First-principles data

Ti3Ir2Pt (P4/mmm, tetragonal), (101) surface, film 11.1 angstroms in thickness by rev-vdW-DF2 → workfunction 4.48 eV
cubic BaOsO3, point defect Sb_Os, site fraction 1/7 by HISS → total spin moment per cell 13 μ_B, maximum local spin moment 1.281 μ_B
Ta3Fe8Sn (R3m, rhombohedral) by mBEEF → total magnetic moment per atom 1.08 μB/atom
Rh3Ga2Al2 (R-3m, rhombohedral) by PET-OMat-S (machine-learned potential) → VRH shear modulus G 50.70 GPa, isotropic Young's modulus in the Voigt–Reuss–Hill (VRH) scheme 136.4 GPa, single-crystal elastic constant C11 236.6 GPa, single-crystal elastic constant C12 104.4 GPa, single-crystal elastic constant C13 103.1 GPa, single-crystal elastic constant C33 231.4 GPa
europium diiodide (Pnma, orthorhombic) by HISS → total magnetic moment per atom 2.33 μB/atom
B4CO4 (I-4), (110) surface, 16.1 Å film by LDA → conduction band minimum below the vacuum level 3.27 eV
CdGaSbSe (R3m), (11-20) surface, 15.1 Å film by GGA-PBEsol → ionisation energy 4.95 eV
CsCdBiBr6 (P312, trigonal), point defect In_Cd, site fraction 1/6 by HSE → calculated largest Eg near the Fermi energy 2.052 eV, calculated E_LUMO − E_HOMO 1.001 eV, total spin moment per cell 1 μ_B, maximum local spin moment 0.406 μ_B
Ca2In2Bi3, film with its surfaces parallel to the (001) planes, approximately 10 Å in thickness, {0001}-oriented in the parent hexagonal frame, thallium in place of the outermost indium by GGA-PBEsol → D(E) averaged from about 0.2 eV below to about 0.2 eV above EF 0.372 states/eV per atom
Nb4AuSiC2 (P-6m2, hexagonal) by MACE-MPA-0 (machine-learned potential) → V/N 14.6 Å³/atom
HfNb2P (Cmcm, orthorhombic) by GGA-PBEsol → bulk modulus B0 185 GPa
Sr4BiTe2Br (I4/mmm), Se substituting for Br, 1 in 4 by HSE → calculated E_LUMO − E_HOMO 0.000 eV